First-principles data

LAK on r2SCAN geometries run on amorphous InGaZnO_x (In/Ga/Zn molar ratio 1/4/1), O atom (neighbours Ga at 1.84 Å (which has 4 O), Zn at 1.99 Å (4 O), In at 2.11 Å (6 O); 2.58 Å from the defect) at an O vacancy (charge 0; the missing O was bonded to 2 Ga and 1 Zn; nearest metals Ga at 1.5 Å, Ga at 1.6 Å, Zn at 2.2 Å, Zn at 3.6 Å and Zn at 3.6 Å) (remark: such values missed their lab check; a learned potential made the glass) finished: quadrupole coupling C_Q of ¹⁷O = 4.57 MHz, field-gradient asymmetry η = 0.89
LAK on r2SCAN geometries run on a-In-Zn-O (cation ratio In:Zn = 1:5), O atom (bonded to 5 Zn; 2.87 Å from the defect) at an O vacancy (charge +2; the missing O was bonded to 2 In and 2 Zn; nearest metals In at 2.2 Å, Zn at 2.2 Å, In at 2.4 Å, Zn at 2.5 Å and Zn at 3.2 Å) (remark: such values missed their lab check; a learned potential made the glass; the structure isn't a minimum in HSE06; the sign means little, as η is near 1) finished: quadrupole coupling C_Q of ¹⁷O = -1.90 MHz
HSE06 on r2SCAN geometries run on amorphous In-Ga-Zn oxide (In:Ga:Zn = 1:2:1), O atom (bonded to 1 In and 2 Ga at 1.82 to 2.10 Å) (the highest in coupling of 3 such), defect-free, quenched sample 5 (remark: such values missed their lab check; a learned potential made the glass) finished: quadrupole coupling C_Q of ¹⁷O = 5.82 MHz
DFT (r2SCAN) run on amorphous InGaZnO_x (In/Ga/Zn molar ratio 2/1/3), O atom (bonded to 1 In, 1 Ga and 2 Zn; 2.88 Å from the defect) at an O vacancy (charge 0; the missing O was bonded to 1 In, 1 Ga and 1 Zn; nearest metals Ga at 1.7 Å, Zn at 1.7 Å, In at 2.2 Å, In at 3.0 Å and Zn at 3.3 Å) (remark: such values missed their lab check; a learned potential made the glass) finished: quadrupole coupling C_Q of ¹⁷O = -1.40 MHz, field-gradient asymmetry η = 0.82
DFT (r2SCAN) run on a-In-Ga-O (cation ratio In:Ga = 2:1), O atom (bonded to 2 In and 1 Ga at 1.86 to 2.15 Å), quenched sample no. 3, free of defects (remark: such values missed their lab check; a learned potential made the glass) finished: quadrupole coupling C_Q of ¹⁷O = 6.18 MHz, field-gradient asymmetry η = 0.52
DFT (r2SCAN) run on a-Ga-Zn-O (cation ratio Ga:Zn = 1:5), O atom (bonded to 4 Zn at 1.95 to 2.01 Å), quenched sample no. 3, free of defects (remark: such values missed their lab check; a learned potential made the glass) finished: quadrupole coupling C_Q of ¹⁷O = -2.59 MHz, field-gradient asymmetry η = 0.27
LAK on r2SCAN geometries run on amorphous In-Ga-Zn oxide (In:Ga:Zn = 1:1:2), O atom (bonded to 1 In, 1 Ga and 1 Zn; 3.45 Å from the defect) at interstitial H (charge -1; as a hydroxyl; nearest metals Ga at 2.3 Å, Zn at 2.5 Å, Ga at 2.5 Å, Ga at 2.8 Å and Zn at 3.0 Å) (remark: such values missed their lab check; a learned potential made the glass; metals trap two of the electrons, and in HSE06 such forms are almost never as stable as charge +1; includes a lasting rearrangement of the glass) finished: quadrupole coupling C_Q of ¹⁷O = 5.02 MHz
LAK on r2SCAN geometries run on amorphous InGaZnO_x (In/Ga/Zn molar ratio 1/3/6), O atom (bonded to 1 In, 1 Ga and 2 Zn; 3.14 Å from the defect) at an O vacancy (charge 0; the missing O was bonded to 3 In and 1 Zn; nearest metals In at 2.0 Å, Zn at 2.4 Å, In at 2.5 Å, In at 2.5 Å and In at 3.0 Å) (remark: such values missed their lab check; a learned potential made the glass; it may ionize in a larger cell) finished: quadrupole coupling C_Q of ¹⁷O = 2.07 MHz